{"formula": "rock-salt SmS", "sg": "Fm-3m", "case": "4f electrons in the valence", "xc": "DFT-r2SCAN", "net moment [μB per atom]": 2.96}
{"formula": "monoclinic Fe₄Al₁₃", "xc": "BLYP", "net moment [μB per atom]": 0.00}
{"formula": "A15 Nb3Pb", "sg": "Pm-3n", "xc": "RPBE", "net moment [μB per atom]": 0.00}
{"formula": "Cu3Au-type HfRh₃", "xc": "B3LYP", "net moment [μB per atom]": 0.00}
{"formula": "tenorite (CuO)", "xc": "r2SCAN+D3", "remark": "in its own antiferromagnetic order", "net moment [μB per atom]": 0.00}
{"formula": "pyrophanite (MnTiO₃)", "sg": "#148", "xc": "DFT-r2SCAN", "remark": "in its own antiferromagnetic order", "net moment [μB per atom]": 0.00}
{"formula": "UB4", "sg": "P4/mbm", "xc": "optB88-vdW", "net moment [μB per atom]": 0.00}
{"formula": "Ni₂SiO₄ spinel", "xc": "PBE0", "remark": "in its own antiferromagnetic order", "net moment [μB per atom]": 0.00}
{"formula": "C15 LaRh₂", "xc": "DFT-HSE06", "net moment [μB per atom]": 0.00}
{"formula": "zircon-type GdVO₄", "xc": "r2SCAN+D3", "remark": "in its own antiferromagnetic order", "net moment [μB per atom]": 0.00}
{"formula": "GdRh", "sg": "Pm-3m", "xc": "AM05", "net moment [μB per atom]": 3.51, "expt.": "GdRh (phase not stated): saturation moment per atom 3.3 μB (4.2 K)"}
{"formula": "B1 Fe2 O12 P3", "sg": "#176", "xc": "RPBE", "remark": "in its own antiferromagnetic order", "net moment [μB per atom]": 0.00}
{"formula": "BaMnF4", "sg": "Cmc21", "xc": "DFT-HSE06", "remark": "in its own antiferromagnetic order", "net moment [μB per atom]": 0.00}